First-principles data

Formula  Space group  Theory  min. optical phonon freq. at Γ (imag. as negative) [1/cm]
BaCaYBiO₆  F4̄3m  MACE-MPA-0 (machine-learned potential)  -199.1